{"formula": "TlKBr2", "sg": "P-3m1", "xc": "PW91", "hole eff. mass (directional harmonic avg.) [mₑ]": 1.065}
{"formula": "BaTeSe", "sg": "Fmmm", "case": "+1% equibiaxial strain in (010), other strain components zero", "xc": "PBEsol", "total energy per atom referenced to zero strain [meV atom⁻¹]": 1.628, "average in-plane normal stress (+ tensile, − compressive) [GPa]": 0.927}